Calculated properties

At the rev-vdW-DF2 level, CHCHCHCC adsorbed on Cu(111) shows a shortest bond from adsorbate C to surface Cu of 1.98 Å, a longest C-C bond length within the adsorbate of 1.42 Å and a longest C-H bond length within the adsorbate of 1.12 Å.